Computed values

1. alpha-alumina, Co_i, total spin moment of 0 μB in the -1 charge state and 1 μB in the -2 charge state: DD-r2SCAN (-/2-) charge transition level above the VBM 8.66 eV, (-/2-) charge transition level below the CBM 1.49 eV
2. rhombohedral ordered PbZr0.5Ti0.5O3 (R3m), As_Zr: HSE06 (remark: the host's gap is unsure; this method missed its lab check) (+/-) charge transition level above the VBM 2.05 eV, (+/-) charge transition level below the CBM 1.88 eV
3. monoclinic ordered In0.125Al0.875N (Cm), Y_Al, alloy with ordered site occupancy, 2a crystallographic site with 4 adjacent nitrogen atoms, 1.91 Å away on average: r2SCAN with HSE06 band edges + a polaron self-interaction correction (remark: may be too deep; less sure for a partly filled d or f shell; the host's gap may be too narrow) (+/0) charge transition level above the VBM 0.28 eV, (+/0) charge transition level below the CBM 4.25 eV
4. zinc-blende Ge0.5Si0.5 (F-43m), Ce_Si: DD-RSH-CAM (remark: less sure for a partly filled d or f shell; not converged with the cell's size; not checked against measurements) (+/-) charge transition level above the VBM 0.50 eV, (+/-) charge transition level below the CBM 0.51 eV